Computed values

[ωB97M-V/SMD//B3LYP-D4] Si-F bond cleavage in Si(SiH₃)₃-F (cluster model of halogen-etched Si) by aqueous OH⁻, 3 added explicit waters, c(etchant) = 1 mol/L, along the associative path (remark: this method missed its lab check; rough, as its top isn't a saddle): contribution of the gas-phase electronic energy to Δ‡G at T = 25 °C = -94.3 kJ mol⁻¹, implicit-solvent correction to the activation free energy at 25 °C = 53.0 kJ mol⁻¹, zero-point vibrational energy (ZPVE) contribution to the Gibbs energy of activation at 25 °C = 8.0 kJ mol⁻¹, thermal enthalpy component of the free energy barrier at 25 °C = 0.8 kJ mol⁻¹, activation entropy term −TΔS‡ at 25 °C = 51.8 kJ mol⁻¹
[ωB97M-V/SMD//B3LYP-D4] aqueous-phase Ge–O bond-breaking reaction between HCl and Ge(OH)₃-OH, reactants plus 3 explicit H2O, preformed etchant complex conc. 1 M, associative mechanism (remark: this method missed its lab check): contribution of the gas-phase electronic energy to Δ‡G at T = 25 °C = -117.3 kJ mol⁻¹, implicit-solvent correction to the activation free energy at 25 °C = 76.5 kJ mol⁻¹, zero-point vibrational energy (ZPVE) contribution to the Gibbs energy of activation at 25 °C = 12.8 kJ mol⁻¹, thermal enthalpy component of the free energy barrier at 25 °C = -1.5 kJ mol⁻¹, activation entropy term −TΔS‡ at 25 °C = 54.6 kJ mol⁻¹
[ωB97M-V/SMD//B3LYP-D4] the aqueous cleavage of the Si-O bond of Si(OH)3-OSiH3 (a cluster model of SiO2) by HF with H3PO4, 3 further explicit waters, etchant at 1 mol/L, its parts already together, associative path (remark: this method missed its lab check): contribution of the gas-phase electronic energy to Δ‡G at T = 25 °C = -75.1 kJ mol⁻¹, implicit-solvent correction to the activation free energy at 25 °C = 52.1 kJ mol⁻¹, zero-point vibrational energy (ZPVE) contribution to the Gibbs energy of activation at 25 °C = 14.9 kJ mol⁻¹, thermal enthalpy component of the free energy barrier at 25 °C = -4.5 kJ mol⁻¹, activation entropy term −TΔS‡ at 25 °C = 64.6 kJ mol⁻¹
[ωB97M-V/SMD//B3LYP-D4] the aqueous cleavage of the Si-N bond of Si(NHSiH3)2(OH)-NHSiH3 (a cluster model of silicon nitride) by HF2⁻ with NH4⁺, 3 further explicit waters, etchant at 1 mol/L, its parts already together, associative path (remark: this method missed its lab check; ωB97M-V's Si-N barriers are far below those from measured etch rates): contribution of the gas-phase electronic energy to Δ‡G at T = 25 °C = -16.2 kJ mol⁻¹, implicit-solvent correction to the activation free energy at 25 °C = -1.4 kJ mol⁻¹, zero-point vibrational energy (ZPVE) contribution to the Gibbs energy of activation at 25 °C = 17.3 kJ mol⁻¹, thermal enthalpy component of the free energy barrier at 25 °C = -2.1 kJ mol⁻¹, activation entropy term −TΔS‡ at 25 °C = 59.6 kJ mol⁻¹
[ωB97M-V/SMD//B3LYP-D4] aqueous cleavage of the Si-Cl bond of Si(OSiH3)(OH)2-Cl (a cluster model of SiO2 with leftover Cl) by water, microsolvated by 3 additional waters, in pure water, direct adduct-free channel (remark: this method missed its lab check): contribution of the gas-phase electronic energy to Δ‡G at T = 25 °C = -4.6 kJ mol⁻¹, implicit-solvent correction to the activation free energy at 25 °C = -4.2 kJ mol⁻¹, zero-point vibrational energy (ZPVE) contribution to the Gibbs energy of activation at 25 °C = 5.6 kJ mol⁻¹, thermal enthalpy component of the free energy barrier at 25 °C = 1.6 kJ mol⁻¹, activation entropy term −TΔS‡ at 25 °C = 41.2 kJ mol⁻¹
[ωB97M-V/SMD//B3LYP-D4] V–O bond cleavage in VO(OH)₂-OVO(OH)₂ (a cluster model of V₂O₅) by H₃PO₄ in aqueous solution, plus 3 explicit H2O, etchant conc. 1 M, route beginning with attachment of the incoming group to the metal (remark: this method missed its lab check; the metal has fewer neighbors than in many solids, so may react far more easily than its film; the metal may hold too few waters; ωB97M-V's barriers on metals are below measured ones; forms with a further bridge, which can be much lower, were left out): contribution of the gas-phase electronic energy to Δ‡G at T = 25 °C = -105.8 kJ mol⁻¹, implicit-solvent correction to the activation free energy at 25 °C = 76.5 kJ mol⁻¹, zero-point vibrational energy (ZPVE) contribution to the Gibbs energy of activation at 25 °C = 13.3 kJ mol⁻¹, thermal enthalpy component of the free energy barrier at 25 °C = -5.2 kJ mol⁻¹, activation entropy term −TΔS‡ at 25 °C = 70.4 kJ mol⁻¹
[ωB97M-V/SMD//B3LYP-D4] aqueous cleavage of the Si-O bond of SiF2-O in the ring SiF2O(SiH2O)2 (a cluster model of strained SiO2) by HF with H3O⁺, reactants plus 3 explicit H2O, preformed etchant complex conc. 1 M, associative mechanism (remark: this method missed its lab check): contribution of the gas-phase electronic energy to Δ‡G at T = 25 °C = 45.8 kJ mol⁻¹, implicit-solvent correction to the activation free energy at 25 °C = -61.4 kJ mol⁻¹, zero-point vibrational energy (ZPVE) contribution to the Gibbs energy of activation at 25 °C = 16.3 kJ mol⁻¹, thermal enthalpy component of the free energy barrier at 25 °C = -1.2 kJ mol⁻¹, activation entropy term −TΔS‡ at 25 °C = 58.9 kJ mol⁻¹
[ωB97M-V/SMD//B3LYP-D4] H₃O⁺-mediated Si–N hydrolysis in the SiN_x cluster model Si(NH₂)₂F-NH₂ in aqueous acid, 3 added explicit waters, c(etchant) = 1 mol/L, along the associative path (remark: this method missed its lab check; ωB97M-V's Si-N barriers are far below those from measured etch rates): contribution of the gas-phase electronic energy to Δ‡G at T = 25 °C = 39.6 kJ mol⁻¹, implicit-solvent correction to the activation free energy at 25 °C = 7.0 kJ mol⁻¹, zero-point vibrational energy (ZPVE) contribution to the Gibbs energy of activation at 25 °C = -9.9 kJ mol⁻¹, thermal enthalpy component of the free energy barrier at 25 °C = -6.3 kJ mol⁻¹, activation entropy term −TΔS‡ at 25 °C = 13.1 kJ mol⁻¹
[ωB97M-V/SMD//B3LYP-D4] Ga-As bond-breaking step in wet etching of GaAs (modeled by the Ga(OH)₂(H₂O)-AsH₂ cluster) by liquid water, 1 further explicit water, in pure water, hydrolysis (remark: this method missed its lab check; the metal has fewer neighbors than in many solids, so may react far more easily than its film; the metal may hold too few waters; ωB97M-V's barriers on metals are below measured ones): contribution of the gas-phase electronic energy to Δ‡G at T = 25 °C = 20.0 kJ mol⁻¹, implicit-solvent correction to the activation free energy at 25 °C = 25.7 kJ mol⁻¹, zero-point vibrational energy (ZPVE) contribution to the Gibbs energy of activation at 25 °C = -4.4 kJ mol⁻¹, thermal enthalpy component of the free energy barrier at 25 °C = -5.0 kJ mol⁻¹, activation entropy term −TΔS‡ at 25 °C = 47.0 kJ mol⁻¹
[ωB97M-V/SMD//B3LYP-D4] SiH(GeH₃)₂-SiH₃/OH⁻ etch reaction (SiGe cluster model, Si-Si bond breaking, aqueous), 3 added explicit waters, c(etchant) = 1 mol/L, along the associative path (remark: this method missed its lab check): contribution of the gas-phase electronic energy to Δ‡G at T = 25 °C = -79.4 kJ mol⁻¹, implicit-solvent correction to the activation free energy at 25 °C = 79.4 kJ mol⁻¹, zero-point vibrational energy (ZPVE) contribution to the Gibbs energy of activation at 25 °C = 10.0 kJ mol⁻¹, thermal enthalpy component of the free energy barrier at 25 °C = 0.2 kJ mol⁻¹, activation entropy term −TΔS‡ at 25 °C = 52.2 kJ mol⁻¹
[ωB97M-V/SMD//B3LYP-D4] the aqueous oxidation of the Si-Si bond of Si(OSiH3)2(SiH3)-SiH3 (a cluster model of silicon under its native oxide) by HO2⁻, 3 further explicit waters, etchant at 1 mol/L, multistep oxidation (remark: this method missed its lab check; rough, as its top isn't a saddle): contribution of the gas-phase electronic energy to Δ‡G at T = 25 °C = -92.9 kJ mol⁻¹, implicit-solvent correction to the activation free energy at 25 °C = 50.7 kJ mol⁻¹, zero-point vibrational energy (ZPVE) contribution to the Gibbs energy of activation at 25 °C = 9.2 kJ mol⁻¹, thermal enthalpy component of the free energy barrier at 25 °C = -1.4 kJ mol⁻¹, activation entropy term −TΔS‡ at 25 °C = 58.0 kJ mol⁻¹
[ωB97M-V/SMD//B3LYP-D4] cleavage of the Si–Si bond in the Si cluster model SiHF₂-SiH₃ by aqueous F⁻, 3 added explicit waters, c(etchant) = 1 mol/L, along the associative path (remark: this method missed its lab check): contribution of the gas-phase electronic energy to Δ‡G at T = 25 °C = 93.8 kJ mol⁻¹, implicit-solvent correction to the activation free energy at 25 °C = -28.7 kJ mol⁻¹, zero-point vibrational energy (ZPVE) contribution to the Gibbs energy of activation at 25 °C = -3.2 kJ mol⁻¹, thermal enthalpy component of the free energy barrier at 25 °C = -4.0 kJ mol⁻¹, activation entropy term −TΔS‡ at 25 °C = 7.8 kJ mol⁻¹